Calculated properties

compound  symmetry  system  functional  remark  result
Al₄CO₄  #36  +2% uniaxial strain along [010]  DD-RSH-CAM  -  calculated band gap 6.7 eV
YZnPO  #166  -  r2SCAN0  -  calculated smallest valence-to-conduction band gap at the same k-point 2.926 eV
CoPt5Ni2  I4/mmm  -  EAM (force field)  -  Hill shear modulus 68.27 GPa; isotropic Young's modulus in the Voigt–Reuss–Hill (VRH) scheme 187.3 GPa; max. Γ phonon freq. (computed cell) 227.4 cm^-1; mixing energy relative to Co₃Ni and Pt₃Ni in the Pm3̄m structure -51.14 meV atom⁻¹; Poisson's ratio (Voigt–Reuss–Hill average) 0.372; longitudinal acoustic velocity (polycrystalline average) 4.319 km s⁻¹
Co₃PtGeSi₃  #146  on the lattice of Co3NiGeSi3  PET-OMat-S (machine-learned potential)  without LO-TO splitting  maximum zone-center phonon frequency (no LO-TO splitting) 423 cm^-1